Calculated properties

Compound; System; Method; Mean atomic volume [Å^3/atom]
cubic double perovskite strontium aluminum tantalate; under uniaxial strain of -1.2% in the [001] direction; ωB97X; 12